Calculated properties

Ca2Pt4GaSi3 [C222], As substituting for Si (5-fold site), 1 in 9 / r2SCAN / substitution energy: 0.42 eV
Hf2Ni12P7 [P-6], W substituting for Hf (18-fold site), 1 in 4 / N12 (remark: doubtful: it includes the strain energy of another functional's geometry) / substitution energy: 2.97 eV
InGa6P7 [P1], neutral Ga vacancy (site 2 of 3), 28-atom cell, from the pure elements / PET-OMat-S (machine-learned potential) / formation energy E_f: 4.22 eV
Mg4IrPtSi2 [P-6m2, no. 187], neutral Pt vacancy defect (Vac_Pt), calculated in a cell of 32 atoms / HSE06 / N(E) within ~0.4 eV of EF: 0.169 states/eV per atom
Y2PTe [P6_3/mmc, no. 194], Dy-for-Y substitution (Dy_Y), 1/16 substitution / PBEsol / lattice parameter along the a axis: 4.054 Å / unit-cell edge length c: 14.04 Å / mean dopant-site bond length (CN = 6): 2.940 Å / volumetric strain based on volume per atom: 0.166 %
TaNiSi [Pnma, no. 62], (100) slab, thickness t = 6.2 Å / MVS / work function φ: 4.96 eV
HfGeO4 [P4/nbm, no. 125], Ti-for-Hf substitution (Ti_Hf), 1/8 substitution / PBEsol / computed largest Eg near the Fermi energy: 2.283 eV / computed energy gap between occupied and unoccupied states: 2.283 eV
KHS [R3m, no. 160] / r2SCAN / average volume per atom: 23.1 Å³ per atom
t-Se, substitutional Ge (Ge_Se), 3.7% Ge substitution / r2SCAN+rVV10 / lattice parameter along the a axis: 4.234 Å / unit-cell edge length c: 5.036 Å / mean dopant-site bond length (CN = 2): 2.479 Å / volumetric strain based on volume per atom: -2.852 %
In2AlGa2P3S3 [Pmm2, no. 25] / PET-MAD-S 1.6 (machine-learned potential) / formation energy from the elements: -0.65 eV atom⁻¹
Y4InSnC2 [P-6m2, no. 187], (11-20) slab, thickness t = 8.9 Å / HSE06 / computed energy gap: 0.00 eV
ordered Mg0.625Zn0.375O [I4/mmm, no. 139], Al-for-Mg substitution (Al_Mg) (site 2 of 2), 1/10 substitution / PBEsol (remark: doubtful) / M_tot per cell: 0.210 μ_B / largest local spin magnetic moment μ_spin: 0.029 μ_B
Co7B3 [P6_3mc, no. 186] / PBEsol+DMFT / largest paramagnetic-state d-shell local moment at long times: 0.574 μ_B / largest instantaneous d-electron local moment: 1.528 μ_B
Ti2Cu3Al [Cmmm, no. 65], (100) slab, thickness t = 4.1 Å / PBEsol / mean nearest-neighbour distance: 2.525 Å / slab thickness d between the centres of the outermost atoms: 2.566 Å / shortest interatomic contact: 2.500 Å
InAl2NP2 [Imm2, no. 44], neutral In vacancy defect (Vac_In), calculated in a cell of 30 atoms / r2SCAN / M_tot per cell: 1 μ_B / largest local spin magnetic moment μ_spin: 0.313 μ_B
Y6Zn5Al [Cmmm], (010) surface, 22.5 Å film / optPBE-vdW / computed energy gap: 0.00 eV
ordered W1.5Mo1.5Ni [P4mm, no. 99], neutral W vacancy defect (Vac_W) (next to 4 Mo, 4 Ni and 4 W), 32-atom cell, chemical potentials of the pure elements / HSE06 (remark: doubtful: it includes the strain energy of another functional's geometry) / formation energy E_f: 2.54 eV
TiAu2Ga [P4/mmm, no. 123], neutral Ga vacancy defect (Vac_Ga), 32-atom cell, chemical potentials of the pure elements / PBEsol / formation energy E_f: 0.28 eV
orthorhombic La2CoO4 / r2SCAN / formation energy from the elements: -3.00 eV atom⁻¹
NaNpCO5 [Pmn2_1, no. 31], (100) slab, thickness t = 4.9 Å / r2SCAN / surface energy per unit area: 0.78 J/m²
Nb2S [C2/m, no. 12], (100) slab, thickness t = 20.4 Å / r2SCAN / N(E) within ~0.2 eV of EF: 0.533 states/eV per atom
Cu2WO5 [C2/m, no. 12], S-for-O substitution (S_O) (4-fold site), 1/20 substitution / r2SCAN (remark: doubtful) / M_tot per cell: 8 μ_B
TiWNiCu [P4mm, no. 99] / HSE06 (remark: doubtful) / compression modulus: 186 GPa
Ba2Au6ZnGa [R-3m, no. 166], (10-10) slab, thickness t = 7.9 Å / r2SCAN / surface energy per unit area: 0.66 J/m²
Cs2UBr6 [Fm-3m, no. 225], Ta-for-U substitution (Ta_U), 1/4 substitution / PBEsol (remark: doubtful) / substitution energy: 1.81 eV
AuSn3Te4 [R3m], neutral C interstitial, 32-atom cell / r2SCAN+SOC / N(E) within ~0.4 eV of EF: 0.379 states/eV per atom
LiHSe [Cc], S substituting for Se, 1 in 24 / PBEsol / computed largest Eg near the Fermi energy: 2.628 eV / computed energy gap between occupied and unoccupied states: 2.628 eV
Ta2MoCo8Ni [P3m1, no. 156], neutral Co vacancy defect (Vac_Co) (next to 6 Co, 2 Mo, 1 Ni and 3 Ta), calculated in a cell of 36 atoms / HSE06 / largest local spin magnetic moment μ_spin: 2.050 μ_B
NbMnAs [P-62m, no. 189], (10-10) slab, thickness t = 16.7 Å / PBEsol (remark: not the ground state; doubtful) / surface energy per unit area: 2.15 J/m²
Sc2Rh5GaB2 [P4/mbm, no. 127], Al-for-B substitution (Al_B), 1/8 substitution / MS-B86bl / N(E) within ~0.4 eV of EF: 0.290 states/eV per atom
NbRu2Fe [P4/mmm, no. 123], (110) slab, thickness t = 8.8 Å / HSE06 (remark: doubtful: it includes the strain energy of another functional's geometry) / surface energy per unit area: 2.60 J/m²
MoReS2Te2 [Imm2, no. 44] / LAK / N(E) within ~0.4 eV of EF: 0.397 states/eV per atom